Calculations on a single Nb adatom on two layers of pseudomorphic Nb on Ta(110) with RPBE (remark: not checked against measurements; functionals disagree on its spin; the added element's arrangement is assumed) yield a hopping diffusion barrier in the easiest direction of 0.233 eV.
With r²SCAN+rVV10, we obtain for the etch step (*O)2SiF2 + HCl(g) + NH3(g) → (*O)SiClF2 + *OH + NH3(g) (HCl breaking the Si-O back bond, with NH3 as the proton's relay; once the site has reacted with 1 HF) on SiO2(101) surface in the α-cristobalite phase with a silanol number of 4.9 OH/nm² (single silanols) (1.63 nm² supercell) a length of the new Si-Cl bond in the product of 2.01 Å and a length of the new O-H bond in the product of 0.96 Å.
Calculations on substitutional arsenic on the oxygen site in ZnO (direction-averaged, q = -1, n_def = 1e20 cm⁻³, carrier-phonon scattering not included) with PBEsol (partly with r²SCAN force constants) + T-matrix and Boltzmann transport (remark: the same calculation in r2SCAN missed its lab check on dopants that give free carriers; the defect's scattering is probably a little low) yield a lattice thermal conductivity at 300 K (with only the defect's force-constant change) of 29.8 W/(m K).
With r²SCAN+rVV10//rev-vdW-DF2, we obtain for the reaction Ru(EtCp)(dmpd)* + O* → Ru(dmpd)* + cyclo[C(CH2CH3)(O)CHCHCHCH]* on Ru(0001) precovered with 5.0 O per nm² (1.59 nm² cell, dmpd: 2,4-dimethylpentadienyl) (remark: the same calculation in rev-vdW-DF2 missed its lab check on clean surfaces' barriers; a lower path, on which other bonds change too, may exist; DFT didn't follow the whole path; the clean surface's cell may differ in width; the clean surface's value is doubtful; it binds differently on the clean surface) an energy of the transition state less that on the clean surface, both relative to the gas of 0.03 eV.